Computed values

PBE0-D3(BJ)/SMD//B3LYP-D4 run on solution-phase reaction NH2OH + Ge(OH)3(OSiH3) → Ge(OH)3(ONH2) + SiH3(OH) (solvent: water), pure water as a continuum only, non-dissociated solutes at 1 mol/L (remark: checked against only a few measurements) finished: G(products) − G(reactants) at 25 °C = 15.7 kJ mol⁻¹
r²SCAN-D4/SMD//B3LYP-D4 run on solution-phase reaction CH3C(O)OOH + SiH2(OH)(SiH2PH2) → CH3COOH + SiH2(OH)(OSiH2PH2) (solvent: water), pure water as a continuum only, non-dissociated solutes at 1 mol/L (remark: checked against only a few measurements) finished: G(products) − G(reactants) at 25 °C = -517.0 kJ mol⁻¹
DLPNO-CCSD(T)/CBS//B3LYP-D4 plus ωB97M-V/SMD solvation run on aqueous reaction Si(OH)2(NH2)(N(SiH3)2) + H3PO4 → Si(OH)2(NH2)(OP(O)(OH)2) + SiH3(NHSiH3), pure water as a continuum only, non-dissociated solutes at 1 mol/L (remark: checked against only a few measurements) finished: G(products) − G(reactants) at 25 °C = -46.3 kJ mol⁻¹
ωB97M-V/C-PCM//B3LYP-D4 run on the aqueous reaction HF + SiH(NH2)2(SiH3) → SiHF(NH2)2 + SiH4, undissociated molecules at 1 mol/L in pure water, no explicit solvent (remark: checked against only a few measurements) finished: G(products) − G(reactants) at 25 °C = -169.6 kJ mol⁻¹
LC-ωPBE-D3(BJ)/SMD//B3LYP-D4 run on transformation of Ta(O)(OH)2(NHTa(O)(OH)2) into Ta(O)(OH)2(NH2) and Ta(O)(OH)3 by reaction with H2O under aqueous conditions, pure water as a continuum only, non-dissociated solutes at 1 mol/L (remark: checked against only a few measurements) finished: G(products) − G(reactants) at 25 °C = -46.1 kJ mol⁻¹
ωB97M-V/C-PCM//B3LYP-D4 run on solution-phase reaction HF + Si(NH2)2(NHSiH3)2 → SiH3(NH2) + SiF(NH2)2(NHSiH3) (solvent: water), pure water as a continuum only, non-dissociated solutes at 1 mol/L (remark: checked against only a few measurements) finished: G(products) − G(reactants) at 25 °C = -83.5 kJ mol⁻¹
PBE0-D3(BJ)/SMD//B3LYP-D4 run on aqueous reaction CH6O6Si4 (SMILES C[Si]12O[SiH]3O[SiH](O[SiH](O3)O1)O2) + HF → CH7FO6Si4 (SMILES C[Si]1(F)O[SiH]2O[SiH](O)O[SiH](O2)O1), pure water as a continuum only, non-dissociated solutes at 1 mol/L (remark: checked against only a few measurements; the continuum hydrates HF too weakly) finished: G(products) − G(reactants) at 25 °C = -76.3 kJ mol⁻¹
ωB97M-V/C-PCM//B3LYP-D4 run on transformation of Si(OH)(NH2)2(NHSiH3) plus H3PO4 into SiH3(NH2) plus Si(OH)(NH2)2(OP(O)(OH)2) under aqueous conditions, pure water as a continuum only, non-dissociated solutes at 1 mol/L (remark: checked against only a few measurements) finished: G(products) − G(reactants) at 25 °C = -55.9 kJ mol⁻¹
DLPNO-CCSD(T)/CBS//B3LYP-D4 plus ωB97M-V/SMD solvation run on solution-phase reaction HCl + SiF2(SiH3)2 → SiF2Cl(SiH3) + SiH4 (solvent: water), pure water as a continuum only, non-dissociated solutes at 1 mol/L (remark: checked against only a few measurements) finished: G(products) − G(reactants) at 25 °C = -111.7 kJ mol⁻¹
DLPNO-CCSD(T)/CBS//B3LYP-D4 plus ωB97M-V/SMD solvation run on reaction HCl + Y(OH)2(OYF2(H2O))(H2O) → YF2Cl(H2O) + Y(OH)3(H2O) in water, pure water as a continuum only, non-dissociated solutes at 1 mol/L (remark: checked against only a few measurements) finished: G(products) − G(reactants) at 25 °C = -37.9 kJ mol⁻¹
ωB97M-V/SMD//B3LYP-D4 run on transformation of Zr(OH)3(OSi(OH)3) into Si(OH)4 and Zr(OH)4 by reaction with H2O under aqueous conditions, pure water as a continuum only, non-dissociated solutes at 1 mol/L (remark: checked against only a few measurements) finished: G(products) − G(reactants) at 25 °C = 12.7 kJ mol⁻¹, ΔE_rxn (electronic) = 33.1 kJ mol⁻¹
ωB97M-V/C-PCM//B3LYP-D4 run on reaction HF + In(OH)2(OInF(OH)(H2O))(H2O) → InF2(OH)(H2O) + In(OH)3(H2O) in water, pure water as a continuum only, non-dissociated solutes at 1 mol/L (remark: checked against only a few measurements) finished: G(products) − G(reactants) at 25 °C = 7.0 kJ mol⁻¹
LC-ωPBE-D3(BJ)/SMD//B3LYP-D4 run on solution-phase reaction SiH2F(GeH3) + H2O2 → SiH2F(OGeH3) + H2O (solvent: water), pure water as a continuum only, non-dissociated solutes at 1 mol/L (remark: checked against only a few measurements) finished: G(products) − G(reactants) at 25 °C = -457.7 kJ mol⁻¹
ωB97M-V/SMD//B3LYP-D4 run on aqueous reaction H2O2 + H16Si10 (SMILES [SiH2]1[SiH]2[SiH2][SiH]3[SiH2][SiH]1[SiH2][SiH]([SiH2]2)[SiH2]3) → H2O + H16OSi10 (SMILES O[SiH]1[SiH]2[SiH2][SiH]3[SiH2][SiH]([SiH2]2)[SiH2][SiH]1[SiH2]3), pure water as a continuum only, non-dissociated solutes at 1 mol/L (remark: checked against only a few measurements) finished: G(products) − G(reactants) at 25 °C = -401.6 kJ mol⁻¹, ΔE_rxn (electronic) = -419.6 kJ mol⁻¹
PBE0-D3(BJ)/SMD//B3LYP-D4 run on reaction H3PO4 + Si(OH)3(OGe(OH)3) → Si(OH)3(OP(O)(OH)2) + Ge(OH)4 in aqueous solution, pure water as a continuum only, non-dissociated solutes at 1 mol/L (remark: checked against only a few measurements) finished: G(products) − G(reactants) at 25 °C = 2.7 kJ mol⁻¹
LC-ωPBE-D3(BJ)/SMD//B3LYP-D4 run on solution-phase reaction HOCl + Si(OH)2(GeH3)2 → HCl + Si(OH)2(GeH3)(OGeH3) (solvent: water), pure water as a continuum only, non-dissociated solutes at 1 mol/L (remark: checked against only a few measurements) finished: G(products) − G(reactants) at 25 °C = -382.6 kJ mol⁻¹